First-principles data

Within r2SCAN, V3Fe2Pt3 (Immm) is found to have a total magnetic moment per atom of 0.47 μB/atom.
Within r2SCAN, Zr4CoGe3 (Pm, #6) is found to have a total magnetic moment per atom of 0.00 μB/atom.